{"compound": "I-43d Bi4Ge3O12(110) on I-43d Bi4Si3O12(110)", "method": "r2SCAN+rVV10 with HSE06 band edges", "valence offset (film less substrate) [eV]": 0.28}
{"compound": "Co(0001)/rhombohedral perovskite-type LaAlO3(10−14) interface", "method": "r2SCAN+rVV10", "spacing [Å]": 1.63}
{"compound": "P21/c Bi2O3(10-1) on Cmc21 SrBi2Ta2O9(100)", "method": "r2SCAN+rVV10", "work of separation [J/m²]": 0.48, "shortest distance across [Å]": 2.08, "interface dipole [eV]": -0.02}
{"compound": "Ba0.5Pb0.5Ti0.75Ge0.25O3/AgSbO3 interface, strained to AgSbO3 (001)", "method": "a dielectric-dependent hybrid+SOC", "hole barrier from the first layer into the second [eV]": 0.384, "calculated first layer's gap [eV]": 2.589, "calculated second layer's gap [eV]": 1.001}
{"compound": "film of a-Hf0.5In0.5O1.5N0.17 on 4H-SiC", "method": "r2SCAN with hybrid band edges", "remark": "a learned potential made the glass; this method failed a lab check: barrier for electrons", "electron barrier [eV]": -1.034}
{"compound": "P-4m2 InGaSb2(100) [zincblende (110)]/Fd-3m MgSc2S4(110) interface", "method": "r2SCAN+rVV10", "work of separation [J/m²]": 0.67, "shortest distance across [Å]": 2.32, "interface dipole [eV]": 0.73}
{"compound": "film of a-Ta0.6Ge0.4O2.3 on Ge7Sn", "method": "r²SCAN", "remark": "a learned potential made the glass; this method failed its lab check", "insulator density [g/cm³]": 5.587, "insulator's optical permittivity": 3.335}
{"compound": "I-42d ZnSnP2(110) with a Fm-3m MnSe(100) overlayer", "method": "r2SCAN+rVV10 with HSE06 band edges", "valence offset (film less substrate) [eV]": 0.03, "conduction offset (film less substrate) [eV]": 0.51}
{"compound": "film of a-Zn0.9Sr0.1O on GaN", "method": "r²SCAN", "remark": "a learned potential made the glass", "insulator density [g/cm³]": 5.113, "insulator's optical permittivity": 4.025}
{"compound": "Ti3Sn/a-SiO2 stack", "method": "r2SCAN with HSE06 band edges", "remark": "a learned potential made the glass; doubtful", "hole barrier [eV]": 5.135}
{"compound": "P-4m2 AlInP2(112) [zincblende (110)] on I-42d AgInS2(110), fit 2", "method": "r2SCAN+rVV10 with HSE06 band edges", "remark": "not checked against measurements", "valence offset (film less substrate) [eV]": 0.26, "conduction offset (film less substrate) [eV]": 0.99}
{"compound": "interfacial phosphorus impurity on silicon lattice sites, NiSi(100) on Si(111)", "system": "0.65×10¹⁴ per cm²", "method": "r²SCAN", "remark": "an idealized interface; this method failed its lab check", "shift of the electron barrier (doped less clean) [eV]": -0.02}
{"compound": "bilayer SnPHO3", "method": "r2SCAN+rVV10", "remark": "this method failed a lab check: normal stiffness", "normal stiffness [GPa/nm]": 67.3}
{"compound": "film of a-Si0.8Ta0.2O1.8N0.2 on 4H-SiC", "method": "r2SCAN with hybrid band edges", "remark": "a learned potential made the glass; this method failed a lab check: barrier for electrons", "electron barrier [eV]": 2.072}
{"compound": "Se substituting for Si at the TiN(001)/Si(001) interface", "system": "1.35×10¹⁴ per cm²", "method": "HSE", "remark": "a coarse k-mesh; a lone dopant may differ; an idealized interface; the same calculation in r2SCAN failed its lab check", "shift of the electron barrier (doped less clean) [eV]": 0.03}
{"compound": "NbN/Ga2AsP(110) Schottky contact", "method": "r2SCAN with HSE06 band edges", "remark": "this method failed a lab check: a barrier's change between two contacts on one III–V crystal; this method failed a lab check: a barrier's change between two nitrides or other such compounds on Si or Ge", "electron barrier [eV]": 1.09, "hole barrier [eV]": 0.71}
{"compound": "crystalline AgTi/a-HfSiO4 stack, interfacial oxygen 7 nm⁻²", "method": "r2SCAN with HSE06 band edges", "remark": "a learned potential made the glass; doubtful", "hole barrier [eV]": 4.507}
{"compound": "Mo(110)/rock salt-type NaCl(110) interface", "method": "r2SCAN+rVV10 with HSE06 band edges", "electron barrier [eV]": 1.79}
{"compound": "Ir(111)/ζ-Fe2N-type Mo2C(111) interface", "method": "r2SCAN+rVV10", "remark": "this method failed its lab check", "work of separation [J/m²]": 4.23, "work of adhesion (at most twice the metal's surface energy) [J/m²]": 4.23, "contact angle [degrees]": 63}
{"compound": "YRh2/AlSb(001) Schottky contact", "method": "r2SCAN with HSE06 band edges", "remark": "this method failed its lab check", "electron barrier [eV]": 0.71, "hole barrier [eV]": 0.86}
{"compound": "I41/a BaMoO4(001) with a Pm-3m SrTiO3(100) overlayer", "method": "r2SCAN+rVV10 with HSE06 band edges", "valence offset (film less substrate) [eV]": 1.60, "conduction offset (film less substrate) [eV]": -0.59}
{"compound": "P-3m1 Ge2Sb2Te5(0001) with a P-3m1 SrZn2As2(0001) overlayer", "method": "r2SCAN+rVV10 with HSE06 band edges", "valence offset (film less substrate) [eV]": 0.45, "conduction offset (film less substrate) [eV]": 1.21}
{"compound": "In3Be on amorphous ZrO2", "method": "r²SCAN", "remark": "a learned potential made the glass", "work function of the parted electrode [eV]": 4.046, "unrelaxed work of separation [J/m²]": 1.428}
{"compound": "TaRh3/diamond(001) Schottky contact", "method": "r²SCAN", "interface energy [J/m²]": 4.35}
{"compound": "monolayer MoSe2 on Ca2N", "method": "r2SCAN+rVV10 with HSE06 band edges", "remark": "this method failed a lab check: a barrier's change between two contacts, against spectra", "electron barrier [eV]": 0.534, "hole barrier [eV]": 1.271}
{"compound": "ZnSTe (Te fraction 0.9375)/MgSTe (Te fraction 0.5) interface, strained to ZnTe (001)", "method": "HSE06+SOC", "electron barrier from the first layer into the second [eV]": 0.139, "hole barrier from the first layer into the second [eV]": 0.924, "calculated first layer's gap [eV]": 1.888, "calculated second layer's gap [eV]": 2.951}
{"compound": "F-43m AlP(110) with a Fd-3m Lu2Ti2O7(110) overlayer", "method": "r2SCAN+rVV10 with HSE06 band edges", "valence offset (film less substrate) [eV]": -0.99, "conduction offset (film less substrate) [eV]": 1.01}
{"compound": "amorphous SiO2/largely crystalline HfO2 with an oxide layer of La, at 10.9×10¹⁴ cations/cm²", "method": "r2SCAN with HSE06's opening", "remark": "a learned potential made the glass; this method failed its lab check", "calculated slab gap [eV]": 4.900}
{"compound": "P-3m1 Cs2PtC2(11-20)/I-42d SiO2(110) interface", "method": "r2SCAN+rVV10", "shortest distance across [Å]": 2.28}
{"compound": "film of a-Mg0.7Al0.3O0.99N0.11 on 4H-SiC", "method": "dielectric-dependent PBE0", "remark": "a learned potential made the glass", "calculated insulator gap [eV]": 5.168}
{"compound": "monolayer PtTe2 on TaS2", "method": "r2SCAN+rVV10 with HSE06 band edges", "remark": "this method failed a lab check: a barrier's change between two contacts, against spectra", "electron barrier [eV]": 1.055, "hole barrier [eV]": -0.404}
{"compound": "I41/amd Sn(101)/P-3m1 Sm2O2S(0001)", "method": "r2SCAN+rVV10 with HSE06 band edges", "remark": "this method failed a lab check: a barrier's change between two metals on one substrate; 4f levels left out", "electron barrier [eV]": 1.12, "hole barrier [eV]": 2.81}